Computed values

r²SCAN run on interstitial oxygen near the interface of SiO2 with Si0.75Ge0.25(001) pseudomorphically strained to Si, 7.0 Å into the Si0.75Ge0.25 from interface 2, bonded to 2 Si at charge 0 (remark: one site in one model; shallow levels aren't counted) finished: thermodynamically stable charge state for all Fermi levels in the Si0.75Ge0.25 gap = 0.00 e